Calculated properties

β-Si3N4(0001) with 6.0 OH and 6.0 NH per nm², after adsorbing 2.7 HF per nm², A = 1.50 nm² per surface cell by r²SCAN+rVV10 (remark: a rebuilt layer, which a real surface needn't reach; from a provisional projection; the starting surface has a lower form) → mean F-Si ICOHP (added F bonded to 1 Si) -8.62 eV, mean F-Si bond order ICOBI (added F bonded to 1 Si) 0.63
amorphous ternary oxide containing gallium and zinc in a mole ratio of 2 to 1, Ga atom (bonded to 4 O; 3.23 Å from the defect) at an O vacancy holding two H (charge 0; as two H on metals; the missing O was bonded to 2 Ga and 2 Zn; nearest metals Zn at 1.7 Å, Ga at 2.0 Å, Ga at 2.2 Å, Zn at 2.4 Å and Zn at 3.5 Å) by DFT (r2SCAN) (remark: not checked against measurements; a learned potential made the glass; with the core hole its sign may differ) → initial-state Ga 1s binding-energy shift (relative to its element's mean in the defect-free film) 0.16 eV, initial-state Ga 1s binding-energy shift (relative to the same atom without the defect) 0.07 eV
hydroxylated bixbyite Y2O3(111), with 3.1 bridging OH per nm², surface Y atom (bonded to 6 O, and to Cl of the adsorbate; 0.9 Å below the adsorbate-free surface's top heavy atom) beside reacted MoO2Cl2 (split into ClMoO2 (on O and Y) and Cl (on Y)), coverage 0.52 per nm² by HSE06 ΔSCF on r²SCAN+rVV10 geometries (remark: its lab check passed, but had no case like this; its calibration, in a metal, may not carry over; other products may be lower; less sure for a transition metal in a compound) → core-level Y 3d5/2 binding energy (from the vacuum level of the adsorbate-free surface, calibrated to one measured line) 160.58 eV
reaction Hf(CH3O)(MeCp)* → Hf(CH3O)* + (MeCp)* on Si-terminated HfSi(210) (axes b < c < a) by harmonic transition-state theory on rev-vdW-DF2 (remark: this method missed its lab check on barriers; DFT didn't follow the whole path) → log10 of the forward rate constant in s⁻¹ (200 °C) -8.6, log10 of the forward rate constant in s⁻¹ (300 °C) -4.8, log10 of the forward rate constant in s⁻¹ (400 °C) -2.1, log10 of the backward rate constant in s⁻¹ (300 °C, per site at unit coverages) 8.9
GaN (P63mc) with Hf on 6.25% of the Ga sites (2.7×10²¹ cm⁻³), periodic array of neutral dopants, at the undoped r2SCAN lattice, no spin-orbit coupling by LAK on r²SCAN geometries (remark: the same calculation in HSE06 missed its lab check) → theoretical change in the band gap (undoped host with as many electrons in jellium) -0.051 eV, rise of the absorption edge (undoped host with as many electrons in jellium) 2.135 eV, optical effective mass (undoped host with as many electrons in jellium) 0.625 m_e, unscreened plasma energy (undoped host with as many electrons in jellium) 2.46 eV
amorphous InGaZnO4 of low density (5.53 g/cm³), In atom (neighbours O at 2.06, 2.19, 2.24 and 2.32 Å; H at 1.73 Å; nearest metal Zn at 2.94 Å; 1.73 Å from the defect) at an O vacancy with one H 4.3 Å away (charge +1; as H on metal; the missing O was bonded to 3 Ga and 1 Zn; the metals nearest to the vacant site are Ga at 2.1 Å, Zn at 2.2 Å, Ga at 2.4 Å, Ga at 2.5 Å and Ga at 3.1 Å) by HSE06 ΔSCF on r²SCAN geometries (remark: not checked against measurements; a learned potential made the glass; the structure isn't a minimum in HSE06; without the cell's charged background, about 0.2 eV higher per unit of positive charge) → core-level In 3d binding-energy shift (relative to its element's mean in the defect-free film) 0.19 eV
Mo5Si3 (pentamolybdenum trisilicide) in No. 140, W5Si3-type, uniaxial tension along [100], other stress components relaxed by RPBE → true tensile stress (at 1% tensile strain) 3.17 GPa, true tensile stress (at 2.5% tensile strain) 7.37 GPa, true tensile stress (at 5% tensile strain) 13.0 GPa, true tensile stress (at 7.5% tensile strain) 17.0 GPa, true tensile stress (at 10% tensile strain) 19.8 GPa, true tensile stress (at 12.5% tensile strain) 21.4 GPa
reaction Cu(Me-amd)* + H* → Cu* + HMe-amd* on Al-terminated θ-CuAl2(001) precovered with 16.4 H per nm², 1.46 nm² cell, HMe-amd: N,N'-dimethylacetamidine, Me-amd: N,N'-dimethylacetamidinate by rev-vdW-DF2 (remark: this method missed its lab check on clean surfaces' barriers; the surface itself rearranges; the layer rearranges into a higher form than its reference, and a lower one may exist; an adsorbed state may be short-lived; it may split as it lands; the barrier may be too high, as the path starts above the reactants' lowest state; the search may have missed a lower arrangement of the layer; may include a further rebuilding of the surface; a lower path, on which other bonds change too, may exist; the barrier may be too low, as DFT didn't follow the whole path; DFT didn't follow the whole path) → activation barrier from the separately adsorbed reactants 2.47 eV
hydroxylated anatase TiO2(001) with 4.7 μ1-OH per nm², etch step *Ti + *OH + HF(g) → *Ti-F + H2O(g) (HF turning OH into H2O), A = 1.28 nm² per surface cell by r²SCAN+rVV10 (remark: not checked against measurements) → adsorption energy before reaction (negative if bound) -0.75 eV, reaction energy (from the separated reactants to the separated products, at the best site found) -0.47 eV, reaction energy (from the separated reactants to the adsorbed products, before desorption) -0.45 eV
alpha-alumina, defect pair of a F atom occupying an O lattice site and a Hf atom occupying an Al lattice site, charge -1, spin 1/2, about C1 symmetry, nucleus: Al with 5 O at 1.89 to 2.05 Å, 3.05 Å from the atom with the most spin by PBEsol on HSE06 geometries (remark: the isotropic part lacks core polarization) → isotropic ²⁷Al hyperfine coupling a -62.9 MHz, axial ²⁷Al hyperfine coupling b (A∥ = a + 2b) -1.68 MHz
O-doped wurtzite Al0.75Sc0.25N with O on 6.25% of anion sites and charge-compensating vacancies on 2.08% of cation sites, (0001) film, +1% biaxial strain, Al35Sc12N45O3 SQS cell, homogeneous polarization switching via the h-BN-like structure by HSE06 on r²SCAN+rVV10 geometries → theoretical band gap (at the transition state) 3.1 eV
amorphous HfO2/amorphous SiO2 heterostructure, O atom (bonded to 1 Si at 1.63 Å and 2 Hf at 2.15 to 2.17 Å; 4.7 Å from the defect's centre; 0.2 Å into the amorphous SiO2 from the interface) at an O vacancy with added 2 F (charge 0; 0.8 Å into the amorphous HfO2 from the interface) in a stack by r²SCAN ΔSCF on HSE06 geometries (remark: atoms' shifts narrowly missed their lab check; one small model of the interface; includes a wider rearrangement of the stack) → core-level O 1s binding-energy shift (relative to the same atom without the defect) 0.80 eV